## NiAl (Pm-3m), in uniaxial strain normal to (111), lateral lattice held
DFT-r2SCAN results
remark: not checked against measurements; approximate; only a few wavevectors were tested
critical true stress σ_c (phonon instability occurs first): 25.1 GPa
relative elongation ΔL/L_0 at the first loss of stability: 12.1 %